First-principles data

TaGeSi (I4mm), (110) surface; r²SCAN; work function: 4.09 eV
(0 1 0) K6AlAs2 surface (Ibam, #72); r²SCAN; work function: 2.27 eV
(0 1 0) Hf2Zr2CuAu surface (Cmmm, #65); r²SCAN; work function: 4.40 eV
(0 1 1) Ca6RuBi2 surface (P21/c, #14); r²SCAN; work function: 2.91 eV
(1 0 5) BaAl2Ge2 surface (I4/mmm, #139); GGA-PBEsol; work function: 3.30 eV
(1 3 2) ScTc2SiC surface (Cmcm, #63); r²SCAN; work function: 3.91 eV
Cr3SiB4 (Pmmm), (013) surface; r²SCAN; work function: 4.80 eV
(1 0 1) SnAs2 surface (Pnnm, #58); r²SCAN; work function: 4.79 eV
(10-11) CoMn2N3 surface (P-3m1, #164); r²SCAN; work function: 4.04 eV
LiNiGa (P-3m1), (10-10) surface, no spin; r²SCAN; work function: 2.60 eV
ErHg2Cd (Fm-3m), (211) surface; DFT-LDA; work function: 4.12 eV
RuPtAl2 (P4/mmm), (101) surface; r²SCAN; work function: 4.63 eV
(2 0 1) Rb3Au7 surface (Cmmm, #65); r²SCAN; work function: 2.94 eV
(1 1 0) Ti2VW surface (F-43m, #216); r²SCAN; work function: 4.21 eV
(02-21) TaNb2Mo3 surface (P-3m1, #164); r²SCAN; work function: 3.84 eV
(0 3 1) FeCoB surface (Fmmm, #69); r²SCAN; work function: 4.73 eV
Mo3C2 (R-3c), (11-20) surface; r²SCAN; work function: 3.64 eV
Re2C (P63/mmc), (10-13) surface; r²SCAN; work function: 4.98 eV
Fe2CoRu (Fm-3m), (331) surface; r²SCAN; work function: 4.45 eV
(10-11) PaNi3 surface (P63/mmc, #194), non-spin-polarized; r²SCAN; work function: 4.24 eV
(1 0 3) TiW3 surface (Immm, #71); r²SCAN; work function: 3.90 eV
(0 0 1) PbSc3Te6 surface (C2/m, #12); r²SCAN; work function: 4.82 eV
(0001) BaPt2Au surface (R-3m, #166); GGA-PBEsol; work function: 1.79 eV
(10-10) Mg2BiN surface (P63/mmc, #194); r²SCAN; work function: 3.84 eV